Within SevenNet-0 (machine-learned potential), Zr3Al2O in P4132 is found to have a lowest optical phonon at the zone centre (negative if imaginary) of 56.71 cm⁻¹. Within DFT-r2SCAN, the (110) facet of IrCo₇Ni₂ in C2/m (film 9.8 angstroms in thickness) is found to have a surface energy of 2.58 J/m².